Compound & Space group & Method & Remark & Result \\
\hline
rock-salt MgO(100)/cubic Ba2MgWO6(100) interface & - & r²SCAN+rVV10 & - & work of separation per unit area 2.07 J m⁻²; shortest interatomic distance across the interface 2.08 Å; interface dipole -0.726 eV \\
BeB12N2 & C2/c & r²SCAN+rVV10 & - & net spin moment 0.00 μB/atom \\
Cu(111)–1L WSSe (Se side down) interface & - & r²SCAN+rVV10 with HSE06 band edges & this method failed a lab check: a barrier's change between two contacts, against spectra & n-type SBH 0.763 eV; p-type SBH 1.17 eV \\
Fm-3m Li2O(111) on Fm-3m ZrO2(111) & - & r²SCAN+rVV10 & - & work of separation per unit area 0.386 J m⁻²; shortest interatomic distance across the interface 2.30 Å; interface dipole -0.461 eV \\
W0.75Mo0.25Te2/WSe2 van der Waals heterostructure & - & r²SCAN+rVV10 & - & binding energy per unit area 17.4 meV/Å^2; van der Waals gap 3.72 Å; interface dipole -0.0408 eV \\
monolayer WSe2 on NbS2 & - & r²SCAN+rVV10 & - & work of separation without relaxation 0.379 J m⁻²; equilibrium interlayer distance d_eq 3.17 Å; work function Φ of the contact 6.29 eV; VL shift on addition of the two-dimensional layer -0.891 eV \\
hexagonal TaS2(0001)/hexagonal GaN(11-20) & - & r²SCAN+rVV10 with HSE06 band edges & this method failed a lab check: a barrier's change between two metals on one substrate & n-type SBH 2.37 eV; p-type SBH 0.827 eV \\
tetragonal LaOCl(001)/tetragonal LaOF(001) interface & - & r²SCAN+rVV10 & - & work of separation per unit area 1.26 J m⁻²; shortest interatomic distance across the interface 2.47 Å; interface dipole 0.397 eV \\
Pm-3m TaIr3(100) on I-42d CuAlTe2(001) & - & r²SCAN+rVV10 & - & shortest interatomic distance across the interface 2.47 Å; interface dipole -0.384 eV \\
tetragonal BiOCl(001)/tetragonal AuI(001) interface & - & r²SCAN+rVV10 & - & work of separation per unit area 0.187 J m⁻²; shortest interatomic distance across the interface 3.56 Å; interface dipole 0.0175 eV \\
cubic SrO(100)/tetragonal ZrO2(100) interface, coincidence cell 3 & - & r²SCAN+rVV10 & - & work of separation per unit area 1.91 J m⁻²; shortest interatomic distance across the interface 2.22 Å; interface dipole -2.42 eV \\
ordered MgTe0.125S0.875 & F-43m & r2SCAN & - & electronic part of the relative permittivity at the r²SCAN level 3.96 \\
ZrSSe/PtTeS van der Waals heterostructure & - & HSE06 with r²SCAN's spin-orbit shift & - & calculated energy gap of PtTeS 1.23 eV; calculated energy gap of ZrSSe 1.38 eV \\
trigonal GeO2(10-11)/monoclinic ScTaO4(010) interface & - & r²SCAN+rVV10 & - & work of separation per unit area 0.918 J m⁻²; shortest interatomic distance across the interface 1.83 Å; interface dipole 0.940 eV \\
Fe5Co4Al & P4/mmm & r2SCAN & - & formation energy -0.24 eV atom⁻¹ \\
P63mc BeO(11-20) on Fd-3m Ge(100) & - & r²SCAN+rVV10 with HSE06 band edges & - & VBO (BeO relative to Ge) -4.59 eV; CBO (BeO relative to Ge) 4.34 eV \\